DFT results

1. (0001) surface of β-Si3N4 with NH2 and NH coverages of 6.0 and 6.0 nm⁻², O atom (in C6H14O3V; bonded to C and V; accepting an H bond from N; one of 2 alike) of the adsorbed product of the step N-H* + VO(OiPr)3 → N-VO(OiPr)2* + iPrOH, coverage = 0.67/nm2: r2SCAN ΔSCF on r2SCAN+rVV10 geometries (remark: not checked against measurements; the product may have lower forms) core-level O 1s binding-energy shift (relative to O bonded to C and V in gaseous VO(OiPr)3) -1.27 eV, initial-state part of the O 1s shift (relative to O bonded to C and V in gaseous VO(OiPr)3) -0.36 eV, final-state (screening) part of the O 1s shift (relative to O bonded to C and V in gaseous VO(OiPr)3) -0.91 eV
2. hydroxylated monoclinic HfO2(-111), with 2.3 terminal OH, 2.3 bridging OH and 2.3 H2O per nm², O atom (in C9H21O3Ti; bonded to C and Ti, and to Hf of the surface) of the adsorbed product of the step O-H* + Ti(OiPr)4 → O-Ti(OiPr)3* + iPrOH, coverage 0.76 per nm²: PBEsol ΔSCF on r2SCAN+rVV10 geometries (remark: not checked against measurements; the product may have lower forms) core-level O 1s binding-energy shift (relative to O bonded to C and Ti in gaseous Ti(OiPr)4) -0.48 eV
3. In2O3 in the amorphous phase, O atom (neighbours In at 2.09 Å (which has 6 O), In at 2.12 Å (6 O), In at 2.19 Å (5 O); 3.82 Å from the defect) at interstitial H (charge -1; as H on metal; nearest metals In at 1.9 Å, In at 2.1 Å, In at 2.9 Å, In at 3.3 Å and In at 3.4 Å): LAK ΔSCF on r2SCAN geometries (remark: not checked against measurements; a learned potential made the glass; usually not the lowest form at this charge; without the cell's charged background, about 0.2 eV higher per unit of positive charge) core-level O 1s binding-energy shift (relative to its element's mean in the defect-free film) -0.67 eV
4. Al2O3 on In-terminated InP(001), O atom (bonded to 2 Al at 1.78 to 1.81 Å and 1 In at 2.15 Å; 4.8 Å from the defect's centre; 1.2 Å into the amorphous Al2O3 from the interface) at an In dangling bond (backed by two P and one O) (charge +1; 0.9 Å into the InP from the interface) in a stack: HSE06 ΔSCF (remark: atoms' shifts narrowly missed their lab check; one small model of the interface; includes a wider rearrangement of the stack) core-level O 1s binding-energy shift (relative to the same atom without the defect) 0.73 eV
5. a-In-Zn-O (cation ratio In:Zn = 2:1), O atom (neighbours Zn at 1.92 Å (which has 4 O), In at 2.05 Å (5 O), In at 2.12 Å (5 O); 2.5 Å from the defect) at an O vacancy (charge +2; the missing O was bonded to 3 In and 1 Zn; nearest metals In at 2.3 Å, In at 2.5 Å, In at 2.6 Å, In at 2.8 Å and Zn at 2.9 Å): r2SCAN ΔSCF (remark: not checked against measurements; a learned potential made the glass; includes a lasting rearrangement of the glass; without the cell's charged background, about 0.2 eV higher per unit of positive charge) core-level O 1s binding-energy shift (relative to its element's mean in the defect-free film) -0.32 eV
6. amorphous In-Ga oxide (In:Ga = 1:5), O atom (neighbours Ga at 1.83 Å (which has 4 O), Ga at 1.86 Å (4 O), In at 2.15 Å (6 O)), defect-free, quenched sample 6: HSE06 ΔSCF on r2SCAN geometries (remark: not checked against measurements; a learned potential made the glass) core-level O 1s binding-energy shift (relative to its element's mean in the defect-free film) 0.21 eV
7. hexagonal La2O3, Va_O-Zr_La pair, charge +1, on the O site with 6 La at 2.73 Å, atom: O with 1 Zr at 2.05 Å and 3 La at 2.43 to 2.47 Å, 2.1 Å from the defect: HSE06 ΔSCF on r2SCAN geometries (remark: such values missed their lab check) core-level O 1s binding-energy shift (relative to the same site in the perfect crystal) 0.47 eV, core-level O 1s binding-energy shift (relative to the mean over O's sites in the perfect crystal) 0.60 eV
8. tetragonal SrTiO3, Ag_Ti, charge +1, atom: O with 1 Ag at 1.98 Å, 1 Ti at 2.01 Å and 4 Sr at 2.61 to 2.94 Å, 2.0 Å from the defect: PBEsol ΔSCF on r2SCAN geometries (remark: such values missed their lab check; metastable, as the same atoms form a lower defect; less sure, as charge may have moved towards the hole) core-level O 1s binding-energy shift (relative to the same site in the perfect crystal) 0.17 eV, core-level O 1s binding-energy shift (relative to the mean over O's sites in the perfect crystal) 0.16 eV
9. a-Ga-Zn-O (cation ratio Ga:Zn = 5:1), O atom (neighbours Ga at 1.80 Å (which has 4 O), Ga at 1.86 Å (6 O), Ga at 2.33 Å (5 O); 3.69 Å from the defect) at an O vacancy (charge 0; the missing O was bonded to 3 Ga; nearest metals Ga at 1.3 Å, Ga at 1.4 Å, Ga at 3.0 Å, Ga at 3.2 Å and Ga at 3.5 Å): HSE06 ΔSCF on r2SCAN geometries (remark: not checked against measurements; a learned potential made the glass; includes a lasting rearrangement of the glass) core-level O 1s binding-energy shift (relative to its element's mean in the defect-free film) -1.13 eV
10. a-Ga-Zn-O (cation ratio Ga:Zn = 1:1), O atom (neighbours Ga at 1.84 Å (which has 4 O), Ga at 1.85 Å (4 O), Ga at 2.01 Å (5 O)), quenched sample no. 4, free of defects: HSE06 ΔSCF on r2SCAN geometries (remark: not checked against measurements; a learned potential made the glass) core-level O 1s binding-energy shift (relative to its element's mean in the defect-free film) 0.43 eV
11. a-In-Ga-O (cation ratio In:Ga = 3:1), O atom (neighbours In at 1.99 Å (which has 4 O), In at 2.08 Å (6 O), In at 2.11 Å (4 O); 3.26 Å from the defect) at an O vacancy with one H 3.2 Å away (charge -1; as H on metal; the missing O was bonded to 4 In; the metals nearest to the vacant site are In at 1.8 Å, In at 1.8 Å, In at 2.4 Å, In at 3.8 Å and In at 3.8 Å): HSE06 ΔSCF on r2SCAN geometries (remark: not checked against measurements; a learned potential made the glass; metals trap two of the electrons, and in HSE06 such forms are almost never as stable as charge +1; without the cell's charged background, about 0.2 eV higher per unit of positive charge) core-level O 1s binding-energy shift (relative to its element's mean in the defect-free film) -0.81 eV
12. a-Al2O3 on a-InGaZn4O7, O atom (bonded to 3 In at 2.07 to 2.15 Å; 2.4 Å from the defect's centre; 2.6 Å into the amorphous InGaZn4O7 from the interface) at an O vacancy (charge 0; 1.4 Å into the amorphous InGaZn4O7 from the interface) in a stack: HSE06 ΔSCF (remark: atoms' shifts narrowly missed their lab check; one small model of the interface) core-level O 1s binding-energy shift (relative to the mean line inside the amorphous InGaZn4O7 without the defect) -0.41 eV